crystal	symmetry	system	functional	remark	result
W5Si3	I4/mcm	W5Si3-type structure, in shear on (110) along [001], other stresses relaxed	RPBE	the same calculation in r2SCAN missed its lab check	ideal shear strength (first peak of the true stress) 14.5 GPa
Hf(CH3O)(CH3)* decomposition to Hf(CH3)* and CH3O* over the Si-terminated (210) facet of HfSi (lattice parameters ordered b < c < a)	-	-	optB88-vdW//rev-vdW-DF2	this method puts whole depositions too far uphill	reaction energy (each species adsorbed separately) 1.01 eV
Cr at the coincidence interface of Cu(111) with Ta-terminated WC-type TaN(0001)	-	substituting on the most compressed Cu site, one solute atom per 0.66 nm², matched at 4:3 surface cells, rotated by 30°, TaN strained by -0.6% and -0.6%	r²SCAN	not checked against measurements; an idealized interface, with no sites tried inside the TaN	segregation energy from a substitutional site in bulk Cu (negative if bound) -0.03 eV
a-In-Zn-O (cation ratio In:Zn = 5:1)	-	O atom (bonded to 3 In and 1 Zn; 3.51 Å from the defect) at an O vacancy holding one H (charge -1; as H on metal; the missing O was bonded to 4 In; nearest metals In at 1.7 Å, In at 2.4 Å, In at 2.4 Å, In at 2.8 Å and Zn at 3.4 Å)	HSE06 on r2SCAN geometries	such values missed their lab check; a learned potential made the glass; metals trap two of the electrons, and in HSE06 such forms are almost never as stable as charge +1	quadrupole coupling C_Q of ¹⁷O -1.47 MHz
wet-etch step in which HF2⁻(aq) cleaves the Si-Si bond of SiF3-SiF3 (cluster model of Si)	-	plus 3 explicit H2O, etchant conc. 1 M, proceeding associatively	ωB97M-V/C-PCM//B3LYP-D4	this method missed its lab check; in ωB97M-V/SMD it lies below a neighboring minimum, so is no barrier from that side	Gibbs energy of the fourth transition state relative to the separated reactants (2 H transfers, 25 °C) -52.7 kJ/mol
ruthenium metal	P63/mmc	Ti-Cl complex (substitutional Ti and off-center substitutional Cl on two Ru sites), cell with 96 lattice sites, actual separation 2.29 Å, nominal site separation 2.71 Å, 4 bridging host atoms, Cl 6-fold coordinated to Ru	r²SCAN	-	shortest Cl-Ru distance 2.43 Å; displacement of Cl off the lattice site 0.59 Å
reaction Ir(CH2CHCHCH2)(Cp)* → Ir(CH2CHCHCH2)* + (Cp)* on Ir(211) precovered with 7.7 CO per nm²	-	A = 1.82 nm²	rev-vdW-DF2	the barrier may be too high, as the path starts above the reactants' lowest state; DFT didn't follow the whole path	Ir-C distance in the transition state (breaking bond) 2.14 Å; magnitude of the transition state's imaginary frequency (rigid slab) 68 cm-1; net Bader charge on the adsorbate in the transition state 0.16 e; zero-point correction to the forward barrier -0.15 eV
amorphous SiO2 with an amorphous ZrO2 overlayer	-	O vacancy (charge +1; spin moment 1 μB; 2.8 Å into the amorphous ZrO2 from the interface; nearest its centre are O at 1.6 Å, O at 1.6 Å and Zr at 1.6 Å) in a stack	PBEsol on HSE06 geometries	atoms' shifts narrowly missed their lab check; one small model of the interface; includes a wider rearrangement of the stack; atoms move off their sites	initial-state O 1s binding-energy shift caused by the defect (one atom 3.2 Å from the defect's centre, the highest in value of 3 sorts there) 0.69 eV; initial-state O 1s binding-energy shift caused by the defect (one atom 3.3 Å from the defect's centre) 0.59 eV; initial-state O 1s binding-energy shift caused by the defect (one atom 3.4 Å from the defect's centre) 0.01 eV; initial-state Zr 3d binding-energy shift caused by the defect (one atom 3.5 Å from the defect's centre, the lower in value of 2 sorts there) 0.09 eV; initial-state Zr 3d binding-energy shift caused by the defect (one atom 3.5 Å from the defect's centre, the higher in value of 2 sorts there) 0.34 eV
a free-standing (111) film of 6 cation layers cut from polar orthorhombic (Pca21) Hf0.5Zr0.5O2	-	polar axis c, Hf and Zr in alternate planes, with 1 × (OH⁻ added on the positive face and H⁺ added on the negative face), doped with 2 Y for Hf and 1 O vacancy per 45 Å² cell, dopants in the outermost cation layer at the polarization's negative face	r2SCAN+rVV10	not checked against measurements; includes a lasting rearrangement of the host; sensitive to the arrangement of H	change on doping in the vacuum-level step (polarization's positive face minus polarization's negative face) 0.91 eV
a free-standing (101) film of 6 cation layers cut from tetragonal (P42/nmc) ZrO2	-	indexed on a 3.6 × 3.6 × 5.2 Å cell, 1×2 cell, bare, doped with 2 La for Zr and 1 O vacancy per 91 Å² cell, dopants in the middle layers	one-shot HSE06 on r2SCAN+rVV10 orbitals and geometries	not checked against measurements; the doped film is only metastable	solution energy (taking up hexagonal La2O3 and giving off monoclinic ZrO2) 0.223 eV per La
chlorinated monoclinic-phase HfO2(-111), 2.3 nm⁻² terminal Cl plus 6.9 nm⁻² bridging Cl	-	recoil ejection of HfCl from the surface, kick away from the surface along its normal, on HfCl as a whole incl. bridging ligands, 4 Hf-O, 2 Hf-Cl and 2 Cl-Hf anchoring bonds, Hf 2.16 Å below the topmost atom, 1.31 nm² cell, 0 K	r2SCAN molecular dynamics	not checked against measurements; may be off, as the trajectory didn't conserve energy well	outward kinetic energy left to the HfCl2O once it has escaped (estimated after a recoil of 22.87 eV) 1.24 eV
the gas-phase protolysis ScCp2Cl + HBr → ScCp2Br + HCl	-	-	PBE0-D3(BJ)//ωB97X-D3(BJ)	the same calculation in ωB97M-V missed its lab check on transition metals' reaction enthalpies	reaction enthalpy at 298 K -7.2 kJ/mol